We ran DD-r2SCAN on Rh$_{Ge}$ in diamond-cubic Ge (space group Fd$\bar{3}$m) (net spin 1 μB at charge 0 and 0 μB at charge -1) and found that its mass-weighted displacement ΔQ between the charge states (0/-1) is 3.52 amu^½ Å and its largest displacement of an atom between the charge states (0/-1) is 0.16 Å.